Computed values

Compound & Space group & System & Functional & Remark & Principal ¹⁸¹Ta hyperfine value (smallest in size) [MHz] & Principal ¹⁸¹Ta hyperfine value (middle in size) [MHz] & Principal ¹⁸¹Ta hyperfine value (largest in size) [MHz] \\
\hline
monoclinic HfO2 & P21/c & Al on Hf's site next to Ta on Hf's site, charge +1, spin 1/2, about C1 symmetry, nucleus: Ta with 7 O at 1.95 to 2.24 Å, part of the defect, 4.04 Å from the atom with the most spin & HSE06 hybrid DFT & transition-metal guests' couplings missed their lab check; a lower, rearranged state exists; the PAW potential made test molecules' isotropic parts too large; the isotropic part lacks core polarization; in a test radical the isotropic part was over 25% off the all-electron value & 0.57 & 0.74 & 1.49 \\